Calculated properties

formula & space group & system & method & remark & surface energy [J/m2] \\
\hline
Ca₃Y(1 0 0) surface & P4/nmm & film 9.4 angstroms in thickness & HSE06 & doubtful: it includes the strain energy of another functional's geometry & 0.63 \\
Y₃Sc₇(0 1 0) surface & C2/m & film 4.7 angstroms in thickness & HISS & doubtful: it includes the strain energy of another functional's geometry & 0.96 \\